Computed values

According to DFT (PBEsol), Sn4ZnSe5 in I4/mmm (at 6 GPa) has a relative volume change of -9.190 %.
At the LDA (VWN) level, O3-NaCoO2 in #166 shows a hole effective mass (harmonic mean over directions) of 4.485 m₀.
At the DFT (PBE) level, fcc Cu shows a bulk modulus B of 135 GPa. In experiments on it, the bulk modulus is 142 GPa (fcc).
At the HSE06@PBE level, willemite-II Si3N4 in #220 shows a computed energy gap of 5.5 eV. Measurements on Si3N4 (amorphous) find a band gap of 5.0 eV (approximate value).